Simulation summary

According to RPBE + dilute-defect thermodynamics, an Al-on-Ni antisite defect (Al$_{Ni}$) in Ni$_5$Al$_3$ (Cmmm) (the 4h Ni site, with the a axis shorter than b) (remark: not checked against measurements) has an effective defect formation energy in the stoichiometric compound at low temperature of 1.43 eV.
At the r2SCAN + dilute-defect thermodynamics level, a Hf vacancy (V$_{Hf}$) in HfAl (Cmcm) (remark: not checked against measurements) shows an effective defect formation energy in the stoichiometric compound at low temperature of 3.04 eV.
At the PBEsol + dilute-defect thermodynamics level, a Re-on-Al antisite defect (Re$_{Al}$) in Al$_6$Re (Cmcm) (Wyckoff position 8e (Al)) (remark: not checked against measurements) shows an effective defect formation energy in the stoichiometric compound at low temperature of 2.21 eV.
At the r2SCAN + dilute-defect thermodynamics level, a Si-on-Ru antisite defect (Si$_{Ru}$) in Ru$_2$Si (Pnma) (Ru site, Wyckoff 4c, nearest neighbor Si, d$_{NN}$ = 2.44 Å) (remark: not checked against measurements) shows an effective defect formation energy in the stoichiometric compound at low temperature of 1.23 eV.
According to PBEsol + dilute-defect thermodynamics, a Si-on-Ti antisite defect (Si$_{Ti}$) in Ti$_5$Si$_3$ (P6$_3$/mcm) (Ti 4d site) (remark: not checked against measurements) has an effective defect formation energy in the stoichiometric compound at low temperature of 3.31 eV.
According to RPBE + dilute-defect thermodynamics, interstitial Hf in HfSi (Pnma) (having pushed one Si off its site) (remark: not checked against measurements) has an effective defect formation energy in the stoichiometric compound at low temperature of 7.47 eV.
According to RPBE + dilute-defect thermodynamics, an Al self-interstitial (Al$_{i}$) in Al$_3$Zr (Pm-3m) (remark: not checked against measurements) has an effective defect formation energy in the stoichiometric compound at low temperature of 3.32 eV.
At the PBEsol + dilute-defect thermodynamics level, W on Si's site in WSi2 (I4/mmm) (remark: not checked against measurements) shows an effective defect formation energy in the stoichiometric compound at low temperature of 4.85 eV.